According to r²SCAN with a full core hole, an O atom (neighbours Ga at 1.98 Å (which has 4 O), Ga at 2.08 Å (5 O), In at 2.24 Å (5 O), In at 2.29 Å (5 O); 2.19 Å from the defect) at an O vacancy (charge +2; the missing O was bonded to 2 In and 1 Ga; nearest metals In at 2.3 Å, Ga at 2.3 Å, In at 2.4 Å, Ga at 3.2 Å and In at 3.4 Å) in amorphous In-Ga-O with In:Ga = 3:1 (remark: such values missed their lab check; a learned potential made the glass; includes a lasting rearrangement of the glass) has an O K-edge absorption onset shift relative to the same atom without the defect of -0.20 eV and a shift of the intensity-weighted mean energy of the O K-edge absorption vs. the same atom with the defect absent of -0.37 eV.
According to LAK on r²SCAN geometries, an H atom (neighbours Ga at 1.52 Å (which has 3 O); nearest O at 2.26 and 2.76 Å) at interstitial H (charge -1; as H on metal; nearest metals Ga at 1.5 Å, Ga at 2.6 Å, Zn at 2.9 Å, Zn at 3.0 Å and Ga at 3.1 Å) in amorphous Ga-Zn-O with Ga:Zn = 1:2 (remark: such values missed their lab check, which had only other elements; a learned potential made the glass; usually not the lowest form at this charge; includes a lasting rearrangement of the glass) has a C_Q(²H) of 0.085 MHz and an asymmetry ηQ of the quadrupole coupling tensor of 0.09.